DFT results

## Cr2TeO6 in P42/mnm
r2SCAN+U results
density: 5.79 g/cm³
energy above competing phases: -124 meV/atom